Simulation summary

## PtNi3Co4B4 (space group No. 38)
DFT (PBE) results
remark: doubtful: it includes the strain energy of another functional's geometry
energy of mixing from CoNiB and CoPtB in the Fmmm structure: -13.13 meV/atom